Relaxed structures from a DFT study of interstitial K at the Frank partial of vacancy type in Si (Fd-3m)

They can include metastable forms and reference structures, such as a clean host or a free molecule. Learned potentials proposed many of the starting structures, and made any amorphous part.

The host after the guest has left (Si616), relaxed in r2SCAN:
616
Lattice="21.269 -20.057 -2.2998 19.0102 20.057 1.6686 0 0 15.3992" pbc="T T T"
Si 34.06 -3.655 -0.597
Si 29.581 -2.868 -0.578
Si 36.282 -2.78 -0.59
Si 36.241 -0.381 -0.581
Si 33.986 -6.036 -0.516
Si 23.001 -13.384 -0.35
Si 23.032 -11.03 -0.357
Si 29.707 -10.605 -0.418
Si 25.261 -10.158 -0.379
Si 25.307 -7.791 -0.381
Si 20.736 -7.302 -0.359
Si 31.743 -6.906 -0.356
Si 27.507 -6.781 -0.393
Si 20.74 -4.996 -0.366
Si 27.586 -4.373 -0.414
Si 22.942 -4.222 -0.382
Si 18.609 -1.139 -0.387
Si 18.447 -17.274 -0.327
Si 20.719 -16.523 -0.334
Si 20.745 -14.172 -0.332
Si 16.173 -13.327 -0.296
Si 16.195 -10.962 -0.291
Si 18.478 -10.345 -0.325
Si 18.497 -8.026 -0.337
Si 14.024 -6.88 -0.293
Si 14.047 -4.548 -0.331
Si 16.354 -4.172 -0.35
Si 22.769 -1.942 -0.323
Si 24.876 -1.113 -0.274
Si 24.621 1.15 -0.26
Si 11.76 -9.707 -0.197
Si 11.733 -7.322 -0.163
Si 26.826 1.544 -0.203
Si 7.359 -6.05 -0.085
Si 7.399 -3.635 -0.039
Si 9.669 -2.888 -0.045
Si 0.589 0.392 0.036
Si 2.832 -0.384 0.054
Si 7.323 0.434 0.14
Si 9.557 -0.355 0.246
Si 29.827 0.765 0.963
Si 13.19 -1.374 1.272
Si 39.724 -0.382 1.315
Si 37.484 0.397 1.308
Si 30.488 3.093 1.282
Si 33.068 -2.816 1.357
Si 15.468 -1.143 1.425
Si 32.842 3.636 1.374
Si 32.902 6.067 1.413
Si 26.366 -10.933 1.544
Si 28.543 -9.978 1.516
Si 28.533 -7.629 1.541
Si 24.128 -7.135 1.542
Si 24.151 -4.798 1.533
Si 26.354 -3.843 1.496
Si 30.697 -2.7 1.543
Si 19.623 -1.922 1.549
Si 33.2 -0.46 1.51
Si 15.434 1.121 1.525
Si 28.541 7.383 1.46
Si 28.518 9.763 1.506
Si 21.864 -17.295 1.589
Si 24.119 -16.504 1.581
Si 17.328 -14.115 1.619
Si 24.131 -14.147 1.573
Si 19.604 -13.418 1.597
Si 26.357 -13.295 1.552
Si 19.627 -11.079 1.595
Si 21.881 -10.314 1.571
Si 15.115 -10.088 1.641
Si 21.901 -7.979 1.561
Si 15.114 -7.746 1.627
Si 17.404 -7.24 1.592
Si 17.433 -4.944 1.576
Si 19.652 -4.227 1.564
Si 12.975 -3.659 1.593
Si 26.214 -1.523 1.597
Si 21.766 -1.148 1.595
Si 17.539 1.945 1.588
Si 23.937 4.195 1.618
Si 26.235 4.604 1.599
Si 26.252 6.932 1.587
Si 21.782 8.04 1.637
Si 21.798 10.358 1.646
Si 24.078 10.986 1.607
Si 24.095 13.345 1.626
Si 12.841 -10.633 1.711
Si 30.541 -6.398 1.722
Si 27.653 0.411 1.667
Si 21.685 1.153 1.658
Si 23.822 1.924 1.729
Si 17.358 4.223 1.673
Si 12.775 4.413 1.742
Si 19.556 5.003 1.651
Si 19.545 7.31 1.67
Si 14.989 7.802 1.722
Si 15.019 10.162 1.735
Si 17.246 11.039 1.697
Si 17.275 13.392 1.706
Si 19.533 14.184 1.674
Si 19.57 16.534 1.682
Si 21.843 17.29 1.669
Si 8.415 -6.99 1.823
Si 10.661 -6.367 1.787
Si 10.669 -3.951 1.838
Si 12.801 6.791 1.768
Si 3.982 -3.552 1.918
Si 6.253 -2.804 1.904
Si 10.695 3.137 1.942
Si 6.234 3.653 1.945
Si 6.24 6.045 1.923
Si 8.42 7.047 1.894
Si 10.513 10.686 1.865
Si 6.204 -0.392 2.037
Si 3.969 0.403 1.991
Si 3.998 2.795 1.955
Si 10.57 0.672 2.226
Si 31.018 -0.485 2.444
Si 29.827 -4.343 2.923
Si 12.609 -0.127 3.138
Si 34.041 -6.1 3.314
Si 34.096 -3.705 3.277
Si 36.324 -2.804 3.266
Si 36.494 -0.409 3.284
Si 34.334 0.43 3.33
Si 34.056 2.83 3.288
Si 36.318 3.581 3.27
Si 29.608 4.058 3.308
Si 31.872 7.039 3.349
Si 29.712 -10.644 3.438
Si 31.9 -7.199 3.434
Si 27.495 -4.641 3.355
Si 16.463 -1.904 3.37
Si 14.221 1.579 3.443
Si 29.619 6.452 3.371
Si 18.453 -17.282 3.528
Si 20.719 -16.531 3.519
Si 20.737 -14.185 3.521
Si 22.987 -13.41 3.502
Si 23.001 -11.067 3.497
Si 18.489 -10.335 3.526
Si 25.221 -10.23 3.475
Si 18.507 -8.016 3.514
Si 25.203 -7.893 3.48
Si 20.747 -7.292 3.493
Si 27.366 -6.968 3.451
Si 20.754 -4.984 3.485
Si 14.046 -4.549 3.519
Si 16.352 -4.172 3.501
Si 22.96 -4.207 3.465
Si 22.831 -1.922 3.495
Si 18.606 -1.139 3.462
Si 24.96 -1.109 3.516
Si 18.535 1.16 3.519
Si 27.317 3.707 3.521
Si 22.865 4.965 3.549
Si 25.167 7.788 3.52
Si 25.168 10.13 3.523
Si 27.442 10.683 3.452
Si 16.198 -13.312 3.552
Si 16.208 -10.951 3.558
Si 14.024 -6.881 3.557
Si 24.922 1.154 3.624
Si 20.673 1.935 3.57
Si 13.972 3.863 3.642
Si 20.648 4.242 3.57
Si 16.159 4.817 3.608
Si 16.155 7.143 3.636
Si 22.882 7.263 3.557
Si 18.38 7.994 3.601
Si 18.399 10.326 3.613
Si 20.652 11.099 3.578
Si 20.68 13.437 3.591
Si 16.132 14.133 3.635
Si 22.958 14.143 3.56
Si 16.169 16.497 3.625
Si 18.425 17.298 3.611
Si 11.762 -9.707 3.653
Si 11.733 -7.322 3.687
Si 27.218 1.395 3.733
Si 11.663 7.481 3.702
Si 11.699 9.869 3.716
Si 13.877 10.877 3.667
Si 13.904 13.254 3.67
Si 7.358 -6.048 3.765
Si 7.397 -3.634 3.811
Si 9.668 -2.888 3.805
Si 9.559 6.31 3.817
Si 2.832 -0.383 3.904
Si 0.587 0.387 3.889
Si 7.368 2.867 3.874
Si 9.549 3.882 3.86
Si 7.318 0.433 3.988
Si 9.552 -0.354 4.094
Si 31.001 0.349 4.783
Si 30.802 -4.111 5.101
Si 13.184 -1.373 5.119
Si 30.674 2.912 5.128
Si 32.938 -2.919 5.164
Si 33.159 -0.458 5.162
Si 39.779 -0.387 5.208
Si 37.563 0.392 5.215
Si 32.923 3.674 5.216
Si 26.39 -3.894 5.317
Si 15.461 -1.14 5.271
Si 32.935 6.091 5.256
Si 28.548 7.381 5.318
Si 21.87 -17.292 5.445
Si 24.125 -16.498 5.436
Si 24.14 -14.138 5.426
Si 26.369 -13.28 5.407
Si 19.622 -11.085 5.449
Si 26.389 -10.91 5.396
Si 21.874 -10.322 5.426
Si 28.574 -9.928 5.369
Si 21.885 -7.988 5.424
Si 28.607 -7.552 5.356
Si 17.404 -7.24 5.442
Si 24.105 -7.15 5.407
Si 30.779 -6.489 5.363
Si 17.434 -4.942 5.425
Si 24.17 -4.818 5.366
Si 19.656 -4.226 5.411
Si 12.974 -3.659 5.442
Si 19.646 -1.92 5.381
Si 21.798 -1.152 5.418
Si 15.422 1.125 5.374
Si 17.528 1.948 5.435
Si 26.246 4.584 5.445
Si 26.262 6.917 5.431
Si 28.52 9.761 5.361
Si 17.325 -14.122 5.472
Si 19.6 -13.424 5.45
Si 15.114 -10.092 5.49
Si 15.113 -7.748 5.476
Si 26.133 -1.594 5.46
Si 21.734 1.149 5.473
Si 23.887 1.907 5.528
Si 17.353 4.227 5.521
Si 23.948 4.185 5.465
Si 19.552 5.007 5.498
Si 19.541 7.314 5.519
Si 21.778 8.043 5.485
Si 21.795 10.361 5.495
Si 17.246 11.039 5.546
Si 24.075 10.989 5.456
Si 24.093 13.348 5.476
Si 19.534 14.186 5.523
Si 19.573 16.535 5.533
Si 21.844 17.291 5.519
Si 12.838 -10.64 5.56
Si 10.659 -6.366 5.637
Si 12.771 4.415 5.592
Si 12.797 6.792 5.619
Si 14.986 7.801 5.571
Si 15.019 10.16 5.585
Si 17.278 13.391 5.554
Si 8.413 -6.988 5.673
Si 10.669 -3.95 5.688
Si 27.756 0.12 5.718
Si 10.59 10.496 5.684
Si 3.981 -3.549 5.769
Si 6.252 -2.802 5.754
Si 3.966 0.401 5.846
Si 3.996 2.792 5.808
Si 10.692 3.136 5.792
Si 6.232 3.644 5.799
Si 6.238 6.033 5.777
Si 8.42 7.02 5.752
Si 6.203 -0.392 5.889
Si 10.565 0.671 6.075
Si 29.804 -0.703 6.575
Si 29.624 -3.195 6.962
Si 12.603 -0.13 6.988
Si 34.059 -3.677 7.111
Si 36.298 -2.801 7.105
Si 36.396 -0.406 7.108
Si 34.184 0.401 7.102
Si 34.052 2.819 7.135
Si 36.317 3.57 7.125
Si 29.641 3.966 7.11
Si 34.046 -6.076 7.163
Si 27.536 -4.44 7.25
Si 16.47 -1.9 7.21
Si 29.63 6.395 7.197
Si 31.872 7.029 7.193
Si 23.027 -11.038 7.346
Si 29.715 -10.628 7.292
Si 25.255 -10.172 7.321
Si 25.288 -7.813 7.316
Si 20.732 -7.3 7.35
Si 31.897 -7.141 7.282
Si 27.483 -6.819 7.28
Si 20.755 -4.993 7.329
Si 16.355 -4.169 7.349
Si 22.964 -4.222 7.303
Si 18.615 -1.139 7.294
Si 18.552 1.161 7.347
Si 14.207 1.58 7.29
Si 27.333 3.674 7.349
Si 27.441 10.685 7.3
Si 18.449 -17.278 7.381
Si 20.719 -16.525 7.371
Si 20.744 -14.176 7.372
Si 22.999 -13.39 7.353
Si 16.186 -13.321 7.402
Si 16.2 -10.959 7.409
Si 18.481 -10.342 7.378
Si 18.495 -8.023 7.368
Si 14.024 -6.88 7.406
Si 14.047 -4.547 7.368
Si 22.783 -1.941 7.354
Si 24.901 -1.136 7.38
Si 20.695 1.933 7.383
Si 20.648 4.241 7.412
Si 22.863 4.962 7.388
Si 22.882 7.262 7.399
Si 25.168 7.786 7.358
Si 18.376 7.996 7.45
Si 25.167 10.129 7.367
Si 20.649 11.102 7.427
Si 20.679 13.439 7.442
Si 22.956 14.147 7.41
Si 11.76 -9.708 7.5
Si 11.733 -7.322 7.535
Si 24.863 1.133 7.475
Si 13.967 3.866 7.494
Si 16.155 4.819 7.458
Si 16.151 7.145 7.488
Si 18.396 10.328 7.465
Si 13.887 10.86 7.53
Si 13.917 13.235 7.533
Si 16.142 14.122 7.494
Si 16.184 16.484 7.488
Si 18.437 17.294 7.472
Si 7.356 -6.044 7.613
Si 27.145 1.371 7.594
Si 11.675 7.451 7.579
Si 11.721 9.826 7.605
Si 7.396 -3.631 7.661
Si 9.668 -2.887 7.655
Si 7.368 2.863 7.729
Si 9.551 3.874 7.718
Si 9.561 6.298 7.678
Si 2.852 -0.386 7.774
Si 0.618 0.389 7.769
Si 7.316 0.431 7.844
Si 9.553 -0.353 7.948
Si 30.767 0.348 8.649
Si 32.993 -0.431 8.944
Si 30.743 -3.881 8.979
Si 32.926 -2.87 9.022
Si 13.194 -1.373 8.968
Si 39.732 -0.384 9.047
Si 37.494 0.393 9.043
Si 30.627 2.901 8.999
Si 30.721 -6.318 9.143
Si 15.473 -1.137 9.117
Si 32.893 3.657 9.06
Si 32.921 6.078 9.104
Si 28.551 7.362 9.145
Si 26.397 -10.885 9.243
Si 28.578 -9.887 9.213
Si 28.616 -7.495 9.204
Si 24.131 -7.138 9.245
Si 24.146 -4.809 9.23
Si 26.34 -3.857 9.197
Si 19.615 -1.925 9.232
Si 15.421 1.128 9.212
Si 28.521 9.75 9.198
Si 21.863 -17.289 9.297
Si 24.122 -16.493 9.286
Si 17.319 -14.122 9.322
Si 24.143 -14.13 9.276
Si 19.597 -13.423 9.299
Si 26.371 -13.262 9.255
Si 19.625 -11.084 9.298
Si 21.879 -10.317 9.273
Si 15.11 -10.093 9.34
Si 21.903 -7.984 9.266
Si 15.109 -7.749 9.327
Si 17.398 -7.242 9.294
Si 17.437 -4.946 9.272
Si 19.66 -4.23 9.259
Si 12.975 -3.658 9.292
Si 26.079 -1.569 9.334
Si 21.757 -1.155 9.27
Si 21.69 1.145 9.316
Si 17.527 1.948 9.262
Si 23.943 4.184 9.302
Si 26.246 4.583 9.266
Si 19.548 5.007 9.34
Si 26.26 6.916 9.265
Si 21.775 8.045 9.327
Si 21.792 10.363 9.342
Si 24.072 10.993 9.299
Si 24.09 13.351 9.324
Si 12.835 -10.639 9.408
Si 23.832 1.91 9.367
Si 17.351 4.226 9.367
Si 19.538 7.314 9.365
Si 14.99 7.797 9.431
Si 15.025 10.155 9.449
Si 17.25 11.036 9.404
Si 17.283 13.387 9.415
Si 19.537 14.182 9.38
Si 19.576 16.531 9.393
Si 21.848 17.289 9.377
Si 8.413 -6.986 9.516
Si 10.66 -6.366 9.486
Si 10.67 -3.949 9.537
Si 12.776 4.406 9.457
Si 12.806 6.778 9.493
Si 10.581 10.533 9.541
Si 3.983 -3.553 9.624
Si 6.254 -2.804 9.608
Si 27.684 0.152 9.602
Si 10.696 3.134 9.649
Si 6.241 6.039 9.631
Si 8.42 7.031 9.606
Si 3.973 0.402 9.711
Si 3.998 2.793 9.663
Si 6.234 3.648 9.653
Si 6.207 -0.393 9.75
Si 10.575 0.671 9.93
Si 29.72 -0.631 10.538
Si 12.618 -0.128 10.839
Si 29.605 -3.102 10.917
Si 36.315 -0.39 10.94
Si 34.076 0.412 10.918
Si 34.027 -6.036 11.012
Si 34.044 -3.64 10.968
Si 36.282 -2.785 10.957
Si 34.027 2.829 10.982
Si 36.3 3.571 10.974
Si 29.611 3.998 10.959
Si 29.616 6.415 11.045
Si 31.864 7.031 11.039
Si 29.713 -10.593 11.136
Si 31.841 -7.011 11.097
Si 27.486 -6.783 11.135
Si 27.532 -4.398 11.111
Si 16.466 -1.904 11.064
Si 14.23 1.578 11.149
Si 27.439 10.689 11.137
Si 18.428 -17.275 11.232
Si 20.707 -16.525 11.221
Si 20.74 -14.174 11.221
Si 22.997 -13.385 11.202
Si 23.03 -11.032 11.195
Si 18.484 -10.339 11.226
Si 25.259 -10.158 11.17
Si 18.503 -8.022 11.215
Si 25.297 -7.797 11.165
Si 20.744 -7.299 11.195
Si 20.751 -4.994 11.186
Si 14.046 -4.549 11.217
Si 16.353 -4.173 11.195
Si 22.956 -4.218 11.172
Si 22.741 -1.941 11.207
Si 18.609 -1.141 11.155
Si 24.841 -1.117 11.24
Si 18.513 1.158 11.188
Si 20.644 1.935 11.217
Si 27.302 3.722 11.195
Si 22.853 4.967 11.225
Si 22.876 7.266 11.24
Si 25.159 7.797 11.191
Si 25.165 10.136 11.208
Si 16.185 -13.315 11.252
Si 16.201 -10.954 11.258
Si 14.021 -6.881 11.256
Si 24.784 1.151 11.318
Si 20.639 4.241 11.254
Si 16.161 4.814 11.312
Si 16.156 7.141 11.345
Si 18.381 7.992 11.305
Si 18.398 10.325 11.322
Si 20.651 11.097 11.281
Si 20.678 13.435 11.299
Si 16.137 14.131 11.347
Si 22.956 14.142 11.264
Si 16.161 16.495 11.335
Si 18.421 17.296 11.319
Si 11.758 -9.709 11.351
Si 11.731 -7.323 11.386
Si 27.048 1.439 11.426
Si 13.974 3.861 11.356
Si 11.67 7.476 11.435
Si 13.88 10.879 11.382
Si 13.911 13.257 11.389
Si 7.36 -6.051 11.463
Si 7.4 -3.636 11.512
Si 9.67 -2.888 11.506
Si 9.562 6.311 11.53
Si 11.709 9.86 11.463
Si 2.824 -0.384 11.622
Si 0.574 0.39 11.615
Si 7.372 2.868 11.58
Si 9.553 3.882 11.569
Si 7.328 0.433 11.695
Si 9.561 -0.355 11.799
Si 30.719 0.454 12.521
Si 13.193 -1.374 12.82
Si 32.928 -0.393 12.821
Si 30.722 -3.787 12.928
Si 32.916 -2.832 12.89
Si 39.68 -0.379 12.897
Si 37.417 0.396 12.897
Si 30.607 2.968 12.85
Si 32.882 3.683 12.91
Si 30.691 -6.239 13.03
Si 15.472 -1.145 12.972
Si 32.918 6.095 12.954
Si 28.53 7.398 12.981
Si 28.513 9.772 13.042
Si 21.867 -17.288 13.138
Si 24.124 -16.49 13.131
Si 24.145 -14.126 13.122
Si 19.594 -13.421 13.149
Si 26.372 -13.256 13.102
Si 19.625 -11.082 13.146
Si 26.4 -10.877 13.091
Si 21.881 -10.314 13.122
Si 28.577 -9.87 13.063
Si 21.907 -7.98 13.117
Si 28.614 -7.471 13.06
Si 17.399 -7.243 13.14
Si 24.138 -7.131 13.098
Si 17.428 -4.946 13.123
Si 24.163 -4.8 13.093
Si 19.648 -4.23 13.11
Si 26.362 -3.834 13.073
Si 12.977 -3.659 13.142
Si 19.619 -1.925 13.094
Si 21.761 -1.152 13.142
Si 15.44 1.119 13.074
Si 17.546 1.943 13.133
Si 26.206 4.632 13.1
Si 26.24 6.952 13.107
Si 17.314 -14.119 13.173
Si 15.109 -10.092 13.19
Si 15.11 -7.749 13.175
Si 26.038 -1.545 13.172
Si 21.617 1.147 13.151
Si 23.732 1.932 13.187
Si 17.359 4.221 13.22
Si 23.915 4.201 13.15
Si 19.556 5.002 13.195
Si 19.546 7.308 13.218
Si 21.783 8.038 13.181
Si 21.798 10.357 13.194
Si 24.078 10.984 13.152
Si 24.095 13.344 13.175
Si 19.528 14.184 13.233
Si 19.567 16.535 13.24
Si 21.841 17.29 13.225
Si 12.835 -10.639 13.261
Si 10.661 -6.367 13.337
Si 12.773 4.421 13.311
Si 12.796 6.803 13.35
Si 14.987 7.804 13.282
Si 15.014 10.164 13.301
Si 17.243 11.041 13.256
Si 17.267 13.394 13.273
Si 8.414 -6.989 13.371
Si 10.672 -3.951 13.387
Si 27.547 0.249 13.404
Si 10.552 10.626 13.376
Si 3.983 -3.554 13.469
Si 6.254 -2.805 13.455
Si 3.975 0.405 13.546
Si 4.001 2.798 13.508
Si 10.698 3.137 13.498
Si 6.235 3.658 13.499
Si 6.244 6.053 13.477
Si 8.42 7.055 13.451
Si 6.208 -0.393 13.59
Si 10.576 0.672 13.78
Si 29.565 -0.464 14.324
Si 12.616 -0.129 14.689
Si 33.968 0.446 14.831
Si 34.004 2.85 14.838
Si 36.289 3.574 14.829
Si 29.558 4.088 14.777
Si 16.466 -1.904 14.919
Si 29.592 6.47 14.878
Si 31.857 7.03 14.895
Si 14.23 1.573 14.994
Si 27.253 3.787 15.021
Si 27.441 10.684 14.997
Si 18.544 1.16 15.066
Si 20.684 1.934 15.112
Si 20.646 4.24 15.116
Si 22.859 4.966 15.094
Si 22.881 7.264 15.102
Si 25.166 7.789 15.062
Si 25.168 10.129 15.069
Si 20.655 11.096 15.128
Si 20.683 13.435 15.143
Si 22.96 14.141 15.111
Si 13.98 3.855 15.196
Si 16.165 4.813 15.159
Si 16.16 7.14 15.189
Si 18.384 7.991 15.152
Si 18.402 10.324 15.166
Si 13.862 10.893 15.231
Si 13.868 13.267 15.246
Si 16.108 14.14 15.203
Si 16.155 16.506 15.183
Si 18.414 17.3 15.166
Si 11.648 7.524 15.284
Si 11.664 9.936 15.317
Si 7.371 2.869 15.424
Si 9.551 3.887 15.413
Si 9.561 6.318 15.372
